Computed values

When the band of the bend of CH bonded to two C and Ru (mixed with the C-C stretch of CH bonded to two C and Ru; the highest in wavenumber of 6 such; 2 modes per cell) at the reacting site before the step O-Ru(C5H5)(CO)2* + H2O → O-Ru(OH)(CO)2* + CpH (earlier: RuCpEt(CO)2 binds at O-H and loses Et as C2H6) on α-cristobalite SiO2(101) with 4.9 single silanols per nm² (1.6 nm² cell) is calculated with DFT (PBEsol) (remark: not checked against measurements), the infrared intensity (per cell, field normal to the surface) is 7.0 km/mol.

When the band of the antisymmetric Hf-O stretch of O bonded to four Hf (one mode per cell) at the reacting site before the step (O)2HfCl2* + H2O → (O)2HfCl(OH)* + HCl (earlier: HfCl4 binds at O-H and loses Cl as HCl, then the grafted group loses Cl as HCl to another O-H) on hydroxylated monoclinic HfO2(-111), with 2.3 terminal OH and 2.3 bridging OH per nm² (1.3 nm² cell) is calculated with DFT (PBEsol) (remark: not checked against measurements; less sure, as it couples to atoms that were held), the infrared intensity (per cell, field normal to the surface) is 1.0 km/mol.